compound & case & theory & remark & quadrupole coupling C_Q of ¹⁷O [MHz] & field-gradient asymmetry η \\
\hline
non-crystalline InGaZnO$_{4}$ formed by cooling at 3 kelvin per picosecond & O atom (neighbours Ga at 1.81 Å (which has 4 O), Zn at 1.90 Å (4 O), In at 2.08 Å (4 O); 2.91 Å from the defect) at interstitial H (charge -1; as H on metal; nearest metals In at 1.8 Å, Ga at 2.7 Å, Zn at 2.9 Å, Ga at 2.9 Å and In at 2.9 Å) & HSE06 on r2SCAN geometries & such values missed their lab check; a learned potential made the glass; usually not the lowest form at this charge; includes a lasting rearrangement of the glass & 5.06 & 0.65 \\